DFT results

Compound  Space group  System  Functional  Remark  Result
rhombohedral Ag3Sc2Mg2  R-3m  (0001) face, 14.2 Å slab  BLYP  -  near-Fermi-level density of states (DOS, window half-width ≈ 0.2 eV) 0.689 states/eV per atom
rhombohedral PtCo2Ir  R-3m  (11-20) face, 4.0 Å slab  r²SCAN  -  near-Fermi-level density of states (DOS, window half-width ≈ 0.2 eV) 0.935 states/eV per atom; highest spin magnetic moment among all atomic sites 2.219 μB
tetragonal AgCa2  I4/mmm  (100) face, 7.3 Å slab  HSE  doubtful  near-Fermi-level density of states (DOS, window half-width ≈ 0.2 eV) 0.719 states/eV per atom
tetragonal InNbZr2  P4/mmm  (110) face, 12.4 Å slab  HSE  -  near-Fermi-level density of states (DOS, window half-width ≈ 0.2 eV) 0.848 states/eV per atom
cubic RhMnTe  F-43m  (110) face, 6.4 Å slab  HSEsol  -  near-Fermi-level density of states (DOS, window half-width ≈ 0.2 eV) 0.297 states/eV per atom; spin polarisation of the electronic states near the Fermi level 77.77 %; highest spin magnetic moment among all atomic sites 4.326 μB
tetragonal CuNi3Fe2  P4/mmm  (110) face, 3.5 Å slab  HSE  -  near-Fermi-level density of states (DOS, window half-width ≈ 0.2 eV) 0.241 states/eV per atom; spin polarisation of the electronic states near the Fermi level -0.84 %; highest spin magnetic moment among all atomic sites 3.471 μB
tetragonal TaB2  I41/amd  (100) face, 4.8 Å slab  HSE  -  near-Fermi-level density of states (DOS, window half-width ≈ 0.2 eV) 0.260 states/eV per atom
BaCaZn  P4/nmm  -  r2SCAN+SOC  -  near-Fermi-level density of states (DOS, window half-width ≈ 0.2 eV) 0.913 states/eV per atom
tetragonal NiCoFe3Mn  P4mm  (110) face, 3.5 Å slab  HSEsol  -  near-Fermi-level density of states (DOS, window half-width ≈ 0.2 eV) 0.292 states/eV per atom; highest spin magnetic moment among all atomic sites 4.097 μB
orthorhombic MnMo5Nb6  Immm  (001) face, 20.2 Å slab  vdW-DF3-opt1  -  near-Fermi-level density of states (DOS, window half-width ≈ 0.2 eV) 0.756 states/eV per atom
orthorhombic V3C  Pmmn  (100) face, 6.2 Å slab  r²SCAN  doubtful: the run may have ended in a false, metastable or unconverged electronic or spin state  near-Fermi-level density of states (DOS, window half-width ≈ 0.2 eV) 0.832 states/eV per atom; spin polarisation of the electronic states near the Fermi level -13.37 %; highest spin magnetic moment among all atomic sites 1.121 μB
monoclinic SnCuPd4  C2/m  (010) face, 17.2 Å slab  AM05  -  near-Fermi-level density of states (DOS, window half-width ≈ 0.2 eV) 0.464 states/eV per atom
trigonal AlCo4W  P-3m1  (10-10) face, 8.0 Å slab  WC  -  near-Fermi-level density of states (DOS, window half-width ≈ 0.2 eV) 1.431 states/eV per atom; spin polarisation of the electronic states near the Fermi level -38.67 %; highest spin magnetic moment among all atomic sites 1.513 μB
trigonal Ni3Co8Fe  P-31m  (10-10) face, 7.4 Å slab  HSE  doubtful: the run may have ended in a false, metastable or unconverged electronic or spin state  near-Fermi-level density of states (DOS, window half-width ≈ 0.2 eV) 0.202 states/eV per atom; spin polarisation of the electronic states near the Fermi level 14.80 %
hexagonal Co3La3Sb  P63/m  (0001) face, 6.4 Å slab  GGA-PBEsol  -  near-Fermi-level density of states (DOS, window half-width ≈ 0.2 eV) 0.736 states/eV per atom; highest spin magnetic moment among all atomic sites 0.000 μB
Fe4Co3Pd  I4/mmm  (100) surface, 3.8 Å film  GGA-PBEsol  -  near-Fermi-level density of states (DOS, window half-width ≈ 0.2 eV) 1.006 states/eV per atom; spin polarisation of the electronic states near the Fermi level -60.84 %; highest spin magnetic moment among all atomic sites 2.945 μB